DFT results

formula & symmetry & system & method & remark & number density of defects degrading the 300 K lattice thermal conductivity by 10% [cm^-3] & number density of defects degrading the 300 K lattice thermal conductivity by 50% [cm^-3] \\
\hline
3C-silicon carbide & - & F in an interstitial position (F_{i}), charge state +1, free-carrier scattering neglected & HSE06 (partly with r²SCAN force constants) + T-matrix and Boltzmann transport & the same calculation in r2SCAN missed its lab check on dopants that give free carriers; the defect's scattering is probably a little low; may not be converged in the phonon mesh; from a small supercell, whose images affect the defect strongly; rough, as an atom is too loosely held to be harmonic & 8.5e+18 & 1.6e+20 \\
ZnInGaO4 & R3m & Hf on Zn's site, ordered model, charge +2, no free-carrier scattering, averaged over directions & r²SCAN + T-matrix and Boltzmann transport & this method missed its lab check on dopants that give free carriers; the defect's scattering is probably a little low; the real, disordered material conducts heat much less well & 3.3e+19 & 6.6e+20 \\